DFT results

compound  system  theory  remark  result
RhCl(PF3)2 adsorbed on Rh(111) already carrying 6.4 Cl adatoms per square nanometre  1.57 nm² cell  r2SCAN+rVV10//rev-vdW-DF2  the same calculation in rev-vdW-DF2 missed its lab check on clean surfaces; it may split as it lands; the slab's lower magnetic state isn't used  E_ads − E_ads(clean surface), positive if weaker 1.72 eV
CH3NCH2 on Mo(321)  -  RPBE//rev-vdW-DF2  the same calculation in rev-vdW-DF2 missed its lab check  adsorption energy E_ads (negative = bound) -1.71 eV; E_form (ref. CH4(g), NH3(g), H2(g)) 1.61 eV
α-cristobalite SiO2(101) with 4.9 single silanols per nm²  etch step (*NH)(*O)2SiF + HF(g) + H2O(g) → (*NH)(*O)SiF2 + *OH + H2O(g) (HF breaking the Si-O back bond, with H2O as the proton's relay; NH in place of one of the site's O neighbours), 1.63 nm² cell  HSE06-D3(BJ)//r2SCAN+rVV10 with a ωB97M-V cluster correction  r2SCAN+rVV10 missed its lab check on barriers  E_a (from the adsorbed state) 1.14 eV; TS energy relative to isolated reactants 0.01 eV; transition-state energy relative to the adsorbed products 0.48 eV
glassy InGaZnO4  O atom (bonded to 1 In, 1 Ga and 1 Zn at 1.84 to 2.12 Å), defect-free, quenched sample 6  HSE06 on r2SCAN geometries  such values missed their lab check; a learned potential made the glass  ¹⁷O quadrupolar coupling constant C_Q 4.13 MHz